{"formula": "Ga24OsB7N32", "sg": "P1", "xc": "HSE", "calculated band gap [eV]": 2.13}
{"formula": "B20 RhGe", "sg": "P213", "case": "face: (1 0 0), rich: Ge", "xc": "r²SCAN", "surface energy of the lowest termination of (100) at the Ge-rich limit [J/m²]": 1.15, "work function of the lowest termination of (100) at the Ge-rich limit [eV]": 4.64}